Simulation summary

LDA run on SnP (space group F-43m) finished: density of states within about 0.2 eV of the Fermi level = 0.997 states/eV per atom, mean Fermi velocity = 4.973 10⁵ m/s, energy relative to the P-3m1 structure = 263.7 meV/atom
r2SCAN run on Fe4Co3Ni (space group Cmmm, No. 65), -0.75% axial strain in the [010] direction finished: density of states within about 0.2 eV of the Fermi level = 0.753 states/eV per atom, spin polarisation near the Fermi level = -65.16 %, largest spin moment on one atom = 3.055 μB
PBE run on Ti2MoPtSi4 (space group Pm), at 4 GPa finished: density of states within about 0.2 eV of the Fermi level = 0.462 states/eV per atom
PBEsol run on BaLaFe2O6 (space group R32) finished: density of states within about 0.2 eV of the Fermi level = 0.345 states/eV per atom, spin polarisation near the Fermi level = -45.80 %, largest spin moment on one atom = 2.778 μB
PBE run on Hg3SeTe2 (space group C222, No. 21) finished: density of states within about 0.2 eV of the Fermi level = 0.044 states/eV per atom
BLYP run on HfTiMo2 (space group P2/m, No. 10) finished: density of states within about 0.2 eV of the Fermi level = 1.126 states/eV per atom
r2SCAN run on Hf2Rh (space group I4/mcm), -1% biaxial strain in the (100) plane finished: density of states within about 0.2 eV of the Fermi level = 1.161 states/eV per atom, energy relative to the unstrained cell = 1.207 meV/atom, mean in-plane stress, positive in tension = -0.788 GPa
PBE run on Pt3PdSi4 (space group Pm, No. 6), lattice fixed to that of Pt3NiSi4 finished: density of states within about 0.2 eV of the Fermi level = 0.219 states/eV per atom
PBE run on Ba2TiNbO6 (space group P4/mmm), at 5 GPa finished: density of states within about 0.2 eV of the Fermi level = 0.194 states/eV per atom
PBE run on CaNi2Ge2 (space group I4/mmm) finished: density of states within about 0.2 eV of the Fermi level = 0.613 states/eV per atom
TPSS run on Cd3PBi (space group P3m1), at 2 GPa finished: density of states within about 0.2 eV of the Fermi level = 0.302 states/eV per atom
r2SCAN run on Bi2SbTe2S (space group P-3m1, No. 164) finished: density of states within about 0.2 eV of the Fermi level = 0.575 states/eV per atom
PBE run on TaVCo2 (space group P4/mmm, No. 123), lattice fixed to that of TaVRu2 finished: density of states within about 0.2 eV of the Fermi level = 0.901 states/eV per atom, mean Fermi velocity = 2.661 10⁵ m/s, spin polarisation near the Fermi level = 45.18 %, largest spin moment on one atom = 0.615 μB
AM05 run on Ag3Cd (space group P6_3/mmc, No. 194) finished: density of states within about 0.2 eV of the Fermi level = 0.226 states/eV per atom
rev-vdW-DF2 run on TiPt2Se6 (space group P-3m1) finished: density of states within about 0.2 eV of the Fermi level = 0.239 states/eV per atom
LDA run on BaPd2PAs (space group P4/mmm, No. 123), (001) in-plane biaxial strain of +2% (remark: doubtful) finished: density of states within about 0.2 eV of the Fermi level = 0.366 states/eV per atom